Compound & Space group & System & Theory & Remark & Result \\
\hline
tetragonal scheelite BiVO₄ & - & - & DFT (LDA) & - & lowest optical phonon at the zone centre (negative if imaginary) 76.04 cm⁻¹ \\
MgHg₄Se₄Te & I4̄m2 & - & DFT-HSE06 & - & computed band gap 0.25 eV \\
Fe₂Co & P3̄m1 & biaxially strained by +3% in the (0001) plane & DFT-HSE06 & - & computed band gap 0.00 eV \\
Sr₄PbS₅ & I4/mmm & - & SOGGA11 & - & volume 28.0 Å³/atom \\
AlNbO₄ & Cmmm & -3% uniaxial strain parallel to [100] & DFT-PBEsol & without LO-TO splitting & top optical phonon 887 cm-1 \\
Au₂Sn & P4/nmm & - & DFT-PBEsol & - & density 14.16 g/cm³; mean distance to the nearest neighbour 2.761 Å; lattice constant a 4.212 Å; lattice constant c 6.779 Å; mean distance from the Au site to its first shell of neighbours 2.928 Å \\
GaS2 & P1 & - & DFT-r2SCAN & - & volume 23.0 Å³/atom \\
CaAlF₆ & Fm3̄m & -0.75% uniaxial strain parallel to [111] & DFT-HSE06 & doubtful: the cells may be in different spin or electronic states, so their differences needn't come from the stated change; without LO-TO splitting & top optical phonon 687 cm-1 \\